Calculated properties

formula	symmetry	theory	E_f [eV/atom]
YNi2Al2	I4/mmm	r²SCAN	-0.60